We ran LC-ωPBE + transition-state theory with a kT/h prefactor on a Si dangling bond (backed by two Si and one O) near the interface of Al2O3 on Si(001) (0.6 Å into the Si from interface 1, the upper (001) face of Si against Al2O3, total charge 0, reaction: Si• + H2O → Si-OH + H) (remark: one path at one site in one model; the released atom ends up bonded, not free; an end point may not be fully relaxed; more than one step, with one saddle converged; not checked against measurements) and found that its base-10 logarithm of the reverse rate constant (s⁻¹) including zero-point energy at 125 °C is 0.6 and its base-10 logarithm of the reverse rate constant (s⁻¹) including zero-point energy at 400 °C is 5.9.
We ran HSE06 + transition-state theory with a kT/h prefactor on a dangling bond on an As atom bonded to one Al, one Ga and one In, near the interface of Al2O3 with As-terminated In0.5Ga0.5As(001) (1.1 Å into the In0.5Ga0.5As from interface 1, the upper As-terminated (001) face of In0.5Ga0.5As against Al2O3, total charge 0, reaction: among the atoms of As• + HF, a step that breaks F-H and forms As-H) (remark: one path at one site in one model; a more direct path may be much lower; not checked against measurements) and found that its base-10 logarithm of the reverse rate constant (s⁻¹) including zero-point energy at 125 °C is 4.1 and its base-10 logarithm of the reverse rate constant (s⁻¹) including zero-point energy at 400 °C is 7.9.
When a Ge dangling bond backed by two Ge atoms and one Si atom near the interface of SiO2 on Si0.25Ge0.75(001) at its own lattice constant (0.5 Å into the Si0.25Ge0.75 from interface 2, total charge +1, reaction: Ge-H + H in a bond of the channel → bare Ge + H2) is calculated with HSE06 + transition-state theory with a kT/h prefactor (remark: one path at one site in one model; this method missed its lab check), the base-10 logarithm of the reverse rate constant (s⁻¹) including zero-point energy at 125 °C is 3.2 and the base-10 logarithm of the reverse rate constant (s⁻¹) including zero-point energy at 400 °C is 7.4.
When a regular Hf-O bond near the interface of amorphous HfO2 on amorphous InGa3Zn2O8 (3.0 Å into the amorphous HfO2 from interface 1, total charge 0, reaction: Hf-O + H2 → Hf-H + H-O) is calculated with HISS + transition-state theory with a kT/h prefactor (remark: one path at one site in one model; the products have a lower arrangement; not checked against measurements), the base-10 logarithm of the reverse rate constant (s⁻¹) including zero-point energy at 125 °C is 9.8 and the base-10 logarithm of the reverse rate constant (s⁻¹) including zero-point energy at 400 °C is 11.3.
We ran HISS + transition-state theory with a kT/h prefactor on an N dangling bond (backed by two Si) near the interface of Si3N4 on Si(001) (1.6 Å into the amorphous Si3N4 from interface 2, total charge +1, reaction: N-H → bare N + H in a nearby bond) (remark: one path at one site in one model; the atom ends bonded to another, not bare; a carrier stays in the bands, so the reacting atoms have another charge; not checked against measurements) and found that its base-10 logarithm of the reverse rate constant (s⁻¹) including zero-point energy at 125 °C is -3.7 and its base-10 logarithm of the reverse rate constant (s⁻¹) including zero-point energy at 400 °C is 3.3.
We ran r2SCAN+rVV10 + transition-state theory with a kT/h prefactor on a Si dangling bond (backed by three Si, a centre of the Pb family) near the interface of SiO2 layer on Si(110) (0.7 Å into the Si from interface 2, total charge 0, reaction: Si• + H2O → Si-OH + H) (remark: one path at one site in one model; the bonds that change differ from those named; the released atom ends up bonded, not free; the products have a lower arrangement; not checked against measurements) and found that its base-10 logarithm of the reverse rate constant (s⁻¹) including zero-point energy at 125 °C is 6.6 and its base-10 logarithm of the reverse rate constant (s⁻¹) including zero-point energy at 400 °C is 9.4.
When a regular O atom near the interface of amorphous SiO2 on amorphous InGaZnO4 (model 2) (0.5 Å into the amorphous InGaZnO4 from interface 1, total charge +1, reaction: O-H → H on another O, sought towards the channel's middle) is calculated with HISS + transition-state theory with a kT/h prefactor (remark: one path at one site in one model; an end point may not be fully relaxed; may include a change elsewhere in the stack; not checked against measurements), the base-10 logarithm of the reverse rate constant (s⁻¹) including zero-point energy at 125 °C is 7.8 and the base-10 logarithm of the reverse rate constant (s⁻¹) including zero-point energy at 400 °C is 10.1.
When a Ga dangling bond back-bonded to three N atoms near the Al2SiO5/GaN(0001) interface (0.9 Å into the GaN from interface 1, the Ga face, (0001), of GaN against Al2SiO5, total charge 0, reaction: Ga• + HF → Ga-F + H) is calculated with HSE06 + transition-state theory with a kT/h prefactor (remark: one path at one site in one model; not checked against measurements), the base-10 logarithm of the reverse rate constant (s⁻¹) including zero-point energy at 125 °C is 5.0 and the base-10 logarithm of the reverse rate constant (s⁻¹) including zero-point energy at 400 °C is 8.5.
We ran r2SCAN+rVV10 + transition-state theory with a kT/h prefactor on an O vacancy near the interface of amorphous ZrO2 on amorphous SiO2 (0.3 Å into the amorphous ZrO2 from interface 1, total charge 0, reaction: the O vacancy + H2 → 2 H on its cations) (remark: one path at one site in one model; the H2 is bound to the site; may include a change elsewhere in the stack; not checked against measurements) and found that its base-10 logarithm of the reverse rate constant (s⁻¹) including zero-point energy at 125 °C is -2.5 and its base-10 logarithm of the reverse rate constant (s⁻¹) including zero-point energy at 400 °C is 4.0.
When O-vacancy defect near the interface of an amorphous HfO2 film on amorphous In2O3 (0.3 Å into the amorphous In2O3 from interface 2, total charge 0, reaction: the O vacancy + H2 → 2 H on its cations) is calculated with r2SCAN + transition-state theory with a kT/h prefactor (remark: one path at one site in one model; an end point may not be fully relaxed; not checked against measurements), the base-10 logarithm of the reverse rate constant (s⁻¹) including zero-point energy at 125 °C is 4.1 and the base-10 logarithm of the reverse rate constant (s⁻¹) including zero-point energy at 400 °C is 8.0.
When an O vacancy near the interface of monoclinic-phase HfO2(001) on an amorphous SiO2 layer (6.0 Å into the amorphous SiO2 from interface 1, total charge 0, reaction: Si-Si + H2 → Si-H + H-Si) is calculated with r2SCAN+rVV10 + transition-state theory with a kT/h prefactor (remark: one path at one site in one model; an end point may not be fully relaxed; not checked against measurements), the base-10 logarithm of the reverse rate constant (s⁻¹) including zero-point energy at 125 °C is -17.5 and the base-10 logarithm of the reverse rate constant (s⁻¹) including zero-point energy at 400 °C is -4.9.
When a Si dangling bond (backed by two Si and one Ge, a model of the Pb1 centre) near the interface of SiO2 on Si0.5Ge0.5(001) coherently strained to Si (1.0 Å into the Si0.5Ge0.5 from interface 1, total charge +1, reaction: Si-H → bare Si + H in a nearby bond) is calculated with HISS + transition-state theory with a kT/h prefactor (remark: one path at one site in one model; the same calculation in HSE06 missed its lab check), the base-10 logarithm of the reverse rate constant (s⁻¹) including zero-point energy at 125 °C is 4.5 and the base-10 logarithm of the reverse rate constant (s⁻¹) including zero-point energy at 400 °C is 8.1.
When a Si dangling bond (backed by two O and one Si) near the interface of SiO2 on Si0.75Ge0.25(110) strained to Si (1.4 Å into the amorphous SiO2 from interface 1, total charge 0, reaction: Si-H + H2O → Si-OH + H2) is calculated with r2SCAN+rVV10 + transition-state theory with a kT/h prefactor (remark: one path at one site in one model; the products have a lower arrangement; not checked against measurements), the base-10 logarithm of the reverse rate constant (s⁻¹) including zero-point energy at 125 °C is -8.7 and the base-10 logarithm of the reverse rate constant (s⁻¹) including zero-point energy at 400 °C is 0.4.
We ran r2SCAN + transition-state theory with a kT/h prefactor on an O vacancy near the interface of amorphous Al2O3 on bixbyite In2O3(001) (2.4 Å into the bixbyite In2O3 from interface 1, total charge 0, reaction: the O vacancy + H2 → 2 H on its cations) (remark: one path at one site in one model; the products have a lower arrangement; not checked against measurements) and found that its base-10 logarithm of the reverse rate constant (s⁻¹) including zero-point energy at 125 °C is -2.6 and its base-10 logarithm of the reverse rate constant (s⁻¹) including zero-point energy at 400 °C is 4.0.
When O-vacancy defect near the interface of an amorphous Al2O3 film on amorphous InGaZn4O7 (6.4 Å into the amorphous InGaZn4O7 from interface 1, total charge +1, reaction: H in the O vacancy → the vacancy + H on a nearby anion) is calculated with HISS + transition-state theory with a kT/h prefactor (remark: one path at one site in one model; the products have a lower arrangement; not checked against measurements), the base-10 logarithm of the reverse rate constant (s⁻¹) including zero-point energy at 125 °C is -0.6 and the base-10 logarithm of the reverse rate constant (s⁻¹) including zero-point energy at 400 °C is 5.2.
When a Si dangling bond (backed by three N) near the interface of Si3N4 on the polar faces of Al0.25Ga0.75N (5.1 Å into the amorphous Si3N4 from interface 2, the N face, (000-1), of Al0.25Ga0.75N against Si3N4, total charge 0, reaction: Si• + HF → Si-F + H) is calculated with RPBE + transition-state theory with a kT/h prefactor (remark: one path at one site in one model; a higher saddle may be missing; more than one step, with one saddle converged; not checked against measurements), the base-10 logarithm of the reverse rate constant (s⁻¹) including zero-point energy at 125 °C is 8.2 and the base-10 logarithm of the reverse rate constant (s⁻¹) including zero-point energy at 400 °C is 10.3.